Simulation summary

process CoHCl(g) + e⁻ → CoCl(g) + H⁺(g) + 2e⁻ by ωB97M-V//ωB97X-D3(BJ) (remark: not checked against measurements; unsure, as CCSD(T) disagrees) => thermochemical threshold energy at 0 K 16.05 eV
gas-phase dissociative electron attachment e⁻ + GaCl2(OMe) → GaCl2 + OCH3⁻ by CCSD(T)//ωB97X-D3(BJ) (remark: not checked against measurements) => thermochemical threshold energy at 0 K 2.27 eV
process AlFBr<sub>2</sub>(g) + e⁻ → AlBr<sub>2</sub>(g) + F⁺(g) + 2e⁻ by ωB97M-V//ωB97X-D3(BJ) (remark: not checked against measurements) => thermochemical threshold energy at 0 K 23.97 eV
process C<sub>5</sub>F<sub>12</sub>(g) + e⁻ → CF<sub>3</sub>CF<sub>2</sub>CFCF<sub>2</sub>CF<sub>3</sub>(g) + F⁺(g) + 2e⁻, parent molecule: perfluoropentane by B2GP-PLYP-D3(BJ)//ωB97X-D3(BJ) (remark: this method's mean absolute error is over its lab check's limit) => thermochemical threshold energy at 0 K 22.08 eV
process HfOF<sub>2</sub>(g) + e⁻ → HfF<sub>2</sub>(g) + O⁺(g) + 2e⁻ by PBE0-D3(BJ)//ωB97X-D3(BJ) (remark: not checked against measurements; the spin-orbit correction may lower a closed shell slightly too much) => thermochemical threshold energy at 0 K 20.69 eV
gas-phase dissociative ionization e⁻ + PH2Et → PHEt + H⁺ + 2 e⁻ by ωB97M-V//ωB97X-D3(BJ) (remark: not checked against measurements) => thermochemical threshold energy at 0 K 16.92 eV
gas-phase dissociative electron attachment e⁻ + GeH2Et → GeH2 + C2H5⁻ by r2SCAN-D4//ωB97X-D3(BJ) (remark: not checked against measurements) => thermochemical threshold energy at 0 K 2.45 eV
reaction MoF<sub>4</sub>(OH)(g) + e⁻ → MoF<sub>4</sub>⁺(g) + OH(g) + 2e⁻ by PBE0-D3(BJ)//ωB97X-D3(BJ) (remark: not checked against measurements) => thermochemical threshold energy at 0 K 12.75 eV